Simulation summary

Task: estimate the HSE06 on r2SCAN geometries result for an O atom (neighbours In at 2.12 Å (which has 4 O), Ga at 2.12 Å (6 O), In at 2.13 Å (6 O), In at 2.42 Å (6 O); 2.21 Å from the defect) at an O vacancy (charge +2; the missing O was bonded to 3 In and 1 Ga; nearest metals In at 2.1 Å, Ga at 2.3 Å, In at 2.5 Å, In at 3.0 Å and Ga at 3.3 Å) in non-crystalline InGaZnO4 (remark: such values missed their lab check; a learned potential made the glass; includes a lasting rearrangement of the glass).
Answer: ¹⁷O quadrupolar coupling constant C_Q -3.17 MHz and quadrupolar asymmetry parameter ηQ 0.30